Relaxed structures from a DFT study of these cases:
- a 2-atom Pt cluster on TiN(111), with a full layer of NH in the places of the next N
- a single Pt adatom on TiN(111), with a full layer of NH in the places of the next N
- a 3-atom Pt cluster on TiN(111), with a full layer of NH in the places of the next N
- a 4-atom Pt cluster on TiN(111), with a full layer of NH in the places of the next N
- a 5-atom Pt cluster on TiN(111), with a full layer of NH in the places of the next N
- a 6-atom Pt cluster on TiN(111), with a full layer of NH in the places of the next N

They can include metastable forms and reference structures, such as a clean host or a free molecule. Learned potentials proposed many of the starting structures, and made any amorphous part.

A slab (H12N48O12Pt4Ti48), relaxed in r2SCAN+rVV10 with the first 48 atoms held:
124
Lattice="10.3475 0 0 -5.1737 8.9612 0 0 0 28.9" pbc="T T F"
O 1.725 0 2
O 6.898 0 2
O -0.862 1.494 2
O 4.311 1.494 2
O 1.725 2.987 2
O 6.898 2.987 2
O -0.862 4.481 2
O 4.311 4.481 2
O -3.449 5.974 2
O 1.725 5.974 2
O -0.862 7.468 2
O 4.311 7.468 2
Ti 3.449 0 2.95
Ti 8.623 0 2.95
Ti 0.862 1.494 2.95
Ti 6.036 1.494 2.95
Ti -1.725 2.987 2.95
Ti 3.449 2.987 2.95
Ti 0.862 4.481 2.95
Ti 6.036 4.481 2.95
Ti -1.725 5.974 2.95
Ti 3.449 5.974 2.95
Ti -4.312 7.468 2.95
Ti 0.862 7.468 2.95
N 0 0 4.17
N 5.174 0 4.17
N 2.587 1.494 4.17
N 7.761 1.494 4.17
N 0 2.987 4.17
N 5.174 2.987 4.17
N -2.587 4.481 4.17
N 2.587 4.481 4.17
N 0 5.974 4.17
N 5.174 5.974 4.17
N -2.587 7.468 4.17
N 2.587 7.468 4.17
Ti 1.725 0 5.389
Ti 6.898 0 5.389
Ti -0.862 1.494 5.389
Ti 4.311 1.494 5.389
Ti 1.725 2.987 5.389
Ti 6.898 2.987 5.389
Ti -0.862 4.481 5.389
Ti 4.311 4.481 5.389
Ti -3.449 5.974 5.389
Ti 1.725 5.974 5.389
Ti -0.862 7.468 5.389
Ti 4.311 7.468 5.389
N 8.619 0.01 6.612
N 0.852 1.501 6.608
N 6.044 1.488 6.608
N -1.721 2.989 6.616
N 3.444 2.986 6.595
N 0.858 4.482 6.61
N 6.043 4.473 6.598
N -1.717 5.968 6.607
N 3.442 5.978 6.604
N -4.311 7.47 6.597
N 0.865 7.465 6.614
N -1.72 8.953 6.598
Ti 2.59 1.477 7.771
Ti 7.773 1.505 7.846
Ti -0.006 3.007 7.838
Ti 5.164 2.975 7.797
Ti 2.585 4.471 7.822
Ti 7.758 4.477 7.822
Ti 0.009 5.974 7.84
Ti 5.178 5.966 7.768
Ti -2.59 7.465 7.816
Ti 2.599 7.49 7.812
Ti 5.166 8.944 7.806
Ti -0.009 8.956 7.811
N 4.317 1.491 9.031
N 1.724 3.004 9.024
N 6.913 2.979 9.046
N 4.299 4.484 9.002
N -3.444 5.985 9.013
N 1.717 5.964 9.045
N -0.852 7.473 9.044
N 4.303 7.487 9.038
N -3.438 8.958 9.013
N 9.453 1.502 9.067
N -0.864 4.462 9.095
N 1.743 8.953 9.056
Ti 5.972 4.473 10.146
Ti 0.885 1.484 10.185
Ti 3.448 5.985 10.233
Ti 3.462 0 10.273
Ti 6.066 1.499 10.322
Ti 3.448 2.973 10.27
Ti -1.671 6.012 10.28
Ti 0.846 7.44 10.325
Ti -4.309 7.466 10.262
Ti 8.578 3.027 10.446
Ti 8.605 0.051 10.489
Ti 0.848 4.52 10.471
N 5.158 0.008 11.337
N 2.59 1.495 11.311
N 0.054 2.9 11.284
N 5.156 3.008 11.303
N 2.658 4.474 11.313
N 5.173 5.981 11.313
N -2.596 7.479 11.33
N -5.091 8.951 11.305
N 7.673 1.472 11.397
N 7.617 4.618 11.376
N 0.024 6.039 11.393
N 2.597 7.436 11.351
H 6.894 5.231 11.817
H 0.073 0.113 12.318
H 2.545 1.5 12.326
H 0.131 2.755 12.301
H 5.263 3.047 12.314
H 2.609 4.524 12.331
H 5.049 5.987 12.322
H -2.558 7.476 12.347
H 2.525 7.37 12.366
H 0.05 8.935 12.352
Pt 8.556 1.637 13.202
Pt -2.189 4.125 13.229
Pt 0.147 5.031 13.171
H 1.538 5.635 13.592
H 8.774 0.162 13.712
Pt -0.586 3.2 14.914

A slab (H12N48O12Pt5Ti48, net moment 0.9 μB), relaxed in r2SCAN+rVV10 with the first 48 atoms held:
125
Lattice="10.3475 0 0 -5.1737 8.9612 0 0 0 28.9" pbc="T T F"
O 1.725 0 2
O 6.898 0 2
O -0.862 1.494 2
O 4.311 1.494 2
O 1.725 2.987 2
O 6.898 2.987 2
O -0.862 4.481 2
O 4.311 4.481 2
O -3.449 5.974 2
O 1.725 5.974 2
O -0.862 7.468 2
O 4.311 7.468 2
Ti 3.449 0 2.95
Ti 8.623 0 2.95
Ti 0.862 1.494 2.95
Ti 6.036 1.494 2.95
Ti -1.725 2.987 2.95
Ti 3.449 2.987 2.95
Ti 0.862 4.481 2.95
Ti 6.036 4.481 2.95
Ti -1.725 5.974 2.95
Ti 3.449 5.974 2.95
Ti -4.312 7.468 2.95
Ti 0.862 7.468 2.95
N 0 0 4.17
N 5.174 0 4.17
N 2.587 1.494 4.17
N 7.761 1.494 4.17
N 0 2.987 4.17
N 5.174 2.987 4.17
N -2.587 4.481 4.17
N 2.587 4.481 4.17
N 0 5.974 4.17
N 5.174 5.974 4.17
N -2.587 7.468 4.17
N 2.587 7.468 4.17
Ti 1.725 0 5.389
Ti 6.898 0 5.389
Ti -0.862 1.494 5.389
Ti 4.311 1.494 5.389
Ti 1.725 2.987 5.389
Ti 6.898 2.987 5.389
Ti -0.862 4.481 5.389
Ti 4.311 4.481 5.389
Ti -3.449 5.974 5.389
Ti 1.725 5.974 5.389
Ti -0.862 7.468 5.389
Ti 4.311 7.468 5.389
N 8.627 0 6.607
N 0.864 1.484 6.611
N 6.037 1.491 6.607
N -1.721 2.982 6.599
N 3.448 2.98 6.602
N 0.862 4.479 6.593
N 6.04 4.482 6.604
N -1.728 5.981 6.612
N 3.452 5.979 6.603
N -4.309 7.467 6.614
N 0.855 7.474 6.604
N -1.735 8.959 6.615
Ti 2.592 1.494 7.825
Ti 7.767 1.49 7.823
Ti 0.005 2.993 7.81
Ti 5.176 2.989 7.811
Ti 2.58 4.478 7.795
Ti 7.767 4.462 7.801
Ti 0.017 5.965 7.803
Ti 5.184 5.968 7.828
Ti 2.569 7.476 7.796
Ti 5.173 8.941 7.836
Ti -0.026 8.958 7.82
Ti -2.601 7.475 7.86
N 9.483 1.491 9.036
N 1.718 2.978 9.031
N 6.904 2.988 9.036
N -0.858 4.478 9.028
N 4.318 4.482 9.013
N 1.718 5.98 9.026
N 1.728 8.959 9.035
N 4.304 1.477 9.056
N 6.879 5.993 9.061
N -0.866 7.497 9.051
N 4.333 7.471 9.055
N -3.448 8.937 9.099
Ti 0.811 1.479 10.236
Ti 3.484 3.036 10.204
Ti -1.711 5.965 10.229
Ti 3.417 5.983 10.18
Ti 6.047 1.512 10.272
Ti -1.721 2.994 10.28
Ti 0.863 4.481 10.276
Ti 6.061 4.465 10.261
Ti 0.871 7.481 10.288
Ti 3.49 8.96 10.328
Ti 3.435 0.066 10.434
Ti 6.012 7.49 10.526
N 7.752 1.514 11.333
N 0.01 3.002 11.343
N 5.175 2.998 11.324
N -2.566 4.479 11.321
N 2.591 4.488 11.326
N 0.011 5.974 11.322
N -2.499 7.397 11.326
N 2.578 7.453 11.326
N 5.225 0.009 11.356
N 10.258 0.044 11.379
N 2.567 1.607 11.414
N 5.117 5.874 11.42
H 2.081 2.357 11.931
H 4.396 5.394 12.037
H 7.8 1.482 12.347
H 5.091 2.96 12.34
H 2.565 4.512 12.345
H -2.623 4.564 12.334
H -0.023 5.987 12.337
H -2.411 7.357 12.344
H 2.703 7.388 12.335
H -0.057 2.945 12.357
H 0.089 8.942 12.376
Pt -4.393 8.594 13.114
Pt 2.987 0.849 13.262
Pt 5.5 6.133 13.48
H 5.564 6.194 15.158
Pt -3.559 7.528 15.21
Pt 3.471 0.084 15.541

A slab (H12N48O12Pt5Ti48, net moment 0.8 μB), relaxed in r2SCAN+rVV10 with the first 48 atoms held:
125
Lattice="10.3475 0 0 -5.1737 8.9612 0 0 0 28.9" pbc="T T F"
O 1.725 0 2
O 6.898 0 2
O -0.862 1.494 2
O 4.311 1.494 2
O 1.725 2.987 2
O 6.898 2.987 2
O -0.862 4.481 2
O 4.311 4.481 2
O -3.449 5.974 2
O 1.725 5.974 2
O -0.862 7.468 2
O 4.311 7.468 2
Ti 3.449 0 2.95
Ti 8.623 0 2.95
Ti 0.862 1.494 2.95
Ti 6.036 1.494 2.95
Ti -1.725 2.987 2.95
Ti 3.449 2.987 2.95
Ti 0.862 4.481 2.95
Ti 6.036 4.481 2.95
Ti -1.725 5.974 2.95
Ti 3.449 5.974 2.95
Ti -4.312 7.468 2.95
Ti 0.862 7.468 2.95
N 0 0 4.17
N 5.174 0 4.17
N 2.587 1.494 4.17
N 7.761 1.494 4.17
N 0 2.987 4.17
N 5.174 2.987 4.17
N -2.587 4.481 4.17
N 2.587 4.481 4.17
N 0 5.974 4.17
N 5.174 5.974 4.17
N -2.587 7.468 4.17
N 2.587 7.468 4.17
Ti 1.725 0 5.389
Ti 6.898 0 5.389
Ti -0.862 1.494 5.389
Ti 4.311 1.494 5.389
Ti 1.725 2.987 5.389
Ti 6.898 2.987 5.389
Ti -0.862 4.481 5.389
Ti 4.311 4.481 5.389
Ti -3.449 5.974 5.389
Ti 1.725 5.974 5.389
Ti -0.862 7.468 5.389
Ti 4.311 7.468 5.389
N 3.454 0.002 6.594
N 8.625 0.008 6.604
N 0.863 1.496 6.606
N 6.04 1.503 6.608
N 3.45 2.991 6.606
N 8.621 2.988 6.616
N 0.857 4.477 6.606
N 6.036 4.48 6.614
N -1.725 5.961 6.611
N 3.449 5.977 6.606
N 0.863 7.47 6.596
N 6.037 7.462 6.603
Ti 5.174 0 7.818
Ti 2.599 1.484 7.81
Ti 7.765 1.496 7.83
Ti -0.003 2.99 7.837
Ti 5.169 2.999 7.831
Ti 2.578 4.488 7.801
Ti 0.018 5.982 7.8
Ti 5.178 5.975 7.839
Ti -2.578 7.476 7.778
Ti 2.585 7.486 7.81
Ti -5.167 8.951 7.8
Ti 7.745 4.463 7.853
N 1.722 0.002 9.031
N 4.307 1.49 9.027
N 1.725 2.992 9.025
N 1.716 5.962 9.04
N 6.882 5.966 9.043
N -0.86 7.478 9.021
N 4.311 7.472 9.03
N 1.724 8.956 9.034
N -0.871 1.508 9.055
N 6.912 2.998 9.103
N -0.862 4.459 9.051
N 4.336 4.481 9.06
Ti 6.021 1.466 10.201
Ti 3.415 2.99 10.213
Ti -1.715 6.004 10.201
Ti 3.441 5.966 10.249
Ti 3.478 8.927 10.219
Ti 3.45 0.01 10.283
Ti 0.848 1.501 10.302
Ti -4.303 7.475 10.272
Ti 0.87 7.474 10.284
Ti 0.848 4.471 10.354
Ti 8.633 2.957 10.475
Ti 6.004 4.451 10.485
N 2.604 1.49 11.332
N 0.06 2.962 11.309
N 2.598 4.481 11.336
N -2.546 4.605 11.295
N -0.006 6.002 11.325
N -2.584 7.476 11.32
N 2.585 7.47 11.34
N 5.174 8.941 11.331
N -0.003 8.957 11.339
N 5.096 2.909 11.409
N 5.141 6.023 11.357
N 7.7 1.408 11.458
H 7.588 0.581 12.058
H 4.656 2.363 12.183
H -0.039 0.088 12.344
H 2.502 1.528 12.345
H -2.467 4.784 12.3
H -0.08 5.937 12.34
H -2.583 7.426 12.336
H 2.627 7.359 12.349
H 2.69 4.444 12.35
H 5.155 6.124 12.372
H 0.002 8.957 12.356
Pt 8.057 2.583 13.128
Pt 5.789 3.722 13.22
Pt 0.18 3.134 13.287
Pt -1.527 4.063 14.947
H 0.134 3.299 14.995
Pt 6.55 4.896 15.216

A slab (H12N48O12Pt6Ti48, net moment 0.9 μB), relaxed in r2SCAN+rVV10 with the first 48 atoms held:
126
Lattice="10.3475 0 0 -5.1737 8.9612 0 0 0 28.9" pbc="T T F"
O 1.725 0 2
O 6.898 0 2
O -0.862 1.494 2
O 4.311 1.494 2
O 1.725 2.987 2
O 6.898 2.987 2
O -0.862 4.481 2
O 4.311 4.481 2
O -3.449 5.974 2
O 1.725 5.974 2
O -0.862 7.468 2
O 4.311 7.468 2
Ti 3.449 0 2.95
Ti 8.623 0 2.95
Ti 0.862 1.494 2.95
Ti 6.036 1.494 2.95
Ti -1.725 2.987 2.95
Ti 3.449 2.987 2.95
Ti 0.862 4.481 2.95
Ti 6.036 4.481 2.95
Ti -1.725 5.974 2.95
Ti 3.449 5.974 2.95
Ti -4.312 7.468 2.95
Ti 0.862 7.468 2.95
N 0 0 4.17
N 5.174 0 4.17
N 2.587 1.494 4.17
N 7.761 1.494 4.17
N 0 2.987 4.17
N 5.174 2.987 4.17
N -2.587 4.481 4.17
N 2.587 4.481 4.17
N 0 5.974 4.17
N 5.174 5.974 4.17
N -2.587 7.468 4.17
N 2.587 7.468 4.17
Ti 1.725 0 5.389
Ti 6.898 0 5.389
Ti -0.862 1.494 5.389
Ti 4.311 1.494 5.389
Ti 1.725 2.987 5.389
Ti 6.898 2.987 5.389
Ti -0.862 4.481 5.389
Ti 4.311 4.481 5.389
Ti -3.449 5.974 5.389
Ti 1.725 5.974 5.389
Ti -0.862 7.468 5.389
Ti 4.311 7.468 5.389
N 3.448 0.005 6.617
N 0.867 1.485 6.608
N 6.04 1.491 6.607
N 3.452 2.988 6.605
N 8.624 2.983 6.597
N 0.859 4.477 6.594
N 6.04 4.488 6.608
N -1.735 5.981 6.614
N 3.452 5.972 6.608
N -4.309 7.467 6.619
N 0.856 7.47 6.603
N 3.454 8.951 6.605
Ti 2.592 1.505 7.833
Ti 7.784 1.48 7.809
Ti 0 2.988 7.818
Ti 5.185 2.99 7.802
Ti 2.565 4.475 7.806
Ti 7.76 4.458 7.81
Ti 0.005 5.966 7.783
Ti 5.178 5.966 7.838
Ti -2.588 7.486 7.85
Ti 2.573 7.464 7.806
Ti 0.005 8.952 7.841
Ti 5.172 8.956 7.833
N 4.3 1.48 9.05
N 9.48 1.492 9.04
N 1.72 2.991 9.032
N 6.892 3.007 9.042
N -0.858 4.481 9.019
N 4.318 4.475 9.026
N 1.72 5.981 9.033
N -0.848 7.48 9.039
N 1.733 8.954 9.036
N 6.888 5.971 9.054
N 4.327 7.469 9.055
N -3.457 8.953 9.086
Ti 0.829 1.513 10.22
Ti 6.037 1.515 10.236
Ti 3.47 3.035 10.211
Ti 0.874 4.452 10.232
Ti -1.701 5.941 10.221
Ti 3.4 8.946 10.243
Ti 8.629 2.965 10.276
Ti 3.451 5.979 10.28
Ti 0.862 7.461 10.3
Ti 3.436 0.075 10.427
Ti 6.04 4.513 10.411
Ti 5.993 7.475 10.468
N -2.529 7.427 11.186
N 5.227 0.038 11.319
N 7.763 1.491 11.34
N -0.001 2.992 11.347
N 5.166 2.977 11.342
N -2.541 4.461 11.328
N 2.566 4.47 11.335
N 5.085 5.947 11.297
N 2.566 7.47 11.346
N -0.025 0.071 11.497
N 2.558 1.595 11.452
N -0.01 5.983 11.476
H 2.178 2.352 12.033
H 9.67 0.505 12.159
H 0.441 5.373 12.192
H -2.201 7.225 12.172
H 7.643 1.53 12.349
H 2.696 4.543 12.344
H -2.46 4.585 12.34
H 0.137 8.911 12.335
H 5.059 2.868 12.351
H -0.048 3.002 12.364
H 2.654 7.413 12.359
Pt -4.199 8.09 13.114
Pt 3.048 0.606 13.19
Pt 5.511 5.63 13.219
Pt -0.708 6.722 13.375
Pt -2.956 6.602 14.696
H 5.88 5.508 14.861
Pt -1.253 8.367 15.192
